crystal  space group  theory  real part of the dielectric constant at a wavelength of 633 nm  Im(ε) at 633 nm
SrAcPd2  Amm2  r2SCAN  -0.31  12